LDA gives Hg substituting for In (site 1 of 3) in In6GaAs7 in I-4m2 (1 in 12) (remark: doubtful: it includes the strain energy of another functional's geometry) a ΔE_sub of 1.10 eV.
PBEsol gives the point defect Li(Mg) in tetragonal CaMg₂Y₃ in P4/mmm, tetragonal (1 in every 8 substituted) a ΔE_sub of 0.53 eV.
PBEsol gives the point defect Pt(Ru) in tetragonal RuAl₅ in I4/mcm, tetragonal (1 in every 8 substituted) a ΔE_sub of -1.01 eV.
r²SCAN predicts that the point defect Al(Ga) in D03 Fe₃Ga in Fm-3m, cubic (1 in every 8 substituted) has a ΔE_sub of -0.36 eV.